Calculated properties

amorphous SiO2 surface model (OH coverage = 4.1 nm⁻²), band of the torsion of OH bonded to Si (one mode per cell) at the reacting site before the step O-H* + SiH3(NiPr2) → O-SiH3* + HNiPr2, cell area 1.5 nm²
functional: r2SCAN+rVV10
remark: not checked against measurements; one small patch, and a learned potential made the glass; less sure, as it couples to atoms that were held
infrared intensity per cell for polarization perpendicular to the surface: 13 km/mol